Simulation summary

r2SCAN meta-GGA predicts that Rb3ScCl6 (R-3) has a highest zone-centre vibration of the computed cell of 286.4 cm⁻¹.
r2SCAN meta-GGA gives NaTl<sub>3</sub>Br<sub>4</sub> (Cmmm) (+1% uniaxial strain along [010]) a lowest optical phonon at the zone centre (negative if imaginary) of 22.90 cm⁻¹, a mean electronic relative permittivity of 4.100 and a long-wavelength refractive index (mean over directions) of 2.025.
vdW-DF-cx gives PbSnS<sub>3</sub> (C2/m) (remark: without LO-TO splitting) a top optical phonon of 335 cm⁻¹.
PET-MAD-S 1.6 (machine-learned potential) gives ScPd2Sb (I4/mmm) a shear modulus (Hill average) of 29.52 GPa, a Young's modulus (Hill average) of 81.43 GPa, an elastic constant C11 of 154.9 GPa, an elastic constant C12 of 68.84 GPa, an elastic constant C13 of 105.6 GPa and an elastic constant C33 of 157.5 GPa.
rVV10 predicts that W2SnS3Se3 (Cm) has a volume of 22.0 Å³ per atom.
DFT (PBEsol) gives VNiSi (C2/m) a density of states within about 0.2 eV of the Fermi level of 0.716 states/eV per atom, a shear modulus (Hill average) of 64.16 GPa, a Young's modulus (Hill average) of 174.2 GPa, a Drude plasma energy (mean over directions) of 2.931 eV, a resistivity times mean free path, ρλ (mean over directions) of 15.30 10⁻¹⁶ Ω m² and a Poisson's ratio (Hill average) of 0.358.
r²SCAN+SOC predicts that WPd<sub>4</sub> (I4/m) has a density of states within about 0.2 eV of the Fermi level of 0.696 states/eV per atom.
DFT (PBEsol) predicts that Zr<sub>4</sub>SnPN<sub>2</sub> (P-6m2) (remark: without LO-TO splitting) has a top optical phonon of 505 cm⁻¹.